Simulation summary

1. Sn3CuO4 (Amm2): DFT (LDA) density of states within about 0.2 eV of the Fermi level 0.250 states/eV per atom, shear modulus (Hill average) 25.14 GPa, Young's modulus (Hill average) 62.79 GPa, Poisson's ratio (Hill average) 0.248
2. BaMgCu2P2 (P-3m1), +0.5% biaxial strain in the (11-20) plane: r2SCAN+SOC density of states within about 0.2 eV of the Fermi level 0.085 states/eV per atom
3. CoCuAl2 (Fm-3m), in the unit cell of IrCuAl2: hybrid DFT (HSE06) density of states within about 0.2 eV of the Fermi level 0.289 states/eV per atom, spin polarisation near the Fermi level -39.95 %, largest spin moment on one atom 1.717 μB
4. ScAuTe3 (Cmc21): DFT (LDA) density of states within about 0.2 eV of the Fermi level 0.510 states/eV per atom
5. RuCoAl (Cmcm), +1.6% equibiaxial strain in (001): DFT (r2SCAN) density of states within about 0.2 eV of the Fermi level 0.602 states/eV per atom, spin polarisation near the Fermi level -43.84 %, largest spin moment on one atom 2.136 μB, energy relative to the unstrained cell 7.214 meV/atom, mean in-plane stress, positive in tension 5.604 GPa
6. YTi3 (Cmcm), in the unit cell of ScTi3: DFT (r2SCAN) density of states within about 0.2 eV of the Fermi level 0.862 states/eV per atom
7. TaNiCuZn (F-43m): DFT (PBEsol) density of states within about 0.2 eV of the Fermi level 0.390 states/eV per atom, mean Fermi velocity 3.639 10⁵ m/s, shear modulus (Hill average) 55.99 GPa, Young's modulus (Hill average) 153.3 GPa, elastic constant C11 223.8 GPa, elastic constant C12 181.7 GPa
8. Sn3Ge (Fm-3m): HSE03 (remark: doubtful: the k-mesh, or the interpolation on it, may be too coarse) density of states within about 0.2 eV of the Fermi level 0.568 states/eV per atom, mean Fermi velocity 12.66 10⁵ m/s